Simulation summary

DFT-r2SCAN run on Ag3MgBa2 (Fmmm) finished: energy of formation = -0.20 eV per atom
DFT-r2SCAN run on Ba4Rh3O10 (P21/c) finished: energy of formation = -2.00 eV per atom
r2SCAN+rVV10 run on LaAgK2Cl6 (P2_1/c) finished: energy of formation = -2.17 eV per atom
r2SCAN+rVV10 run on Bi4Th3 (I-43d) finished: energy of formation = -0.82 eV per atom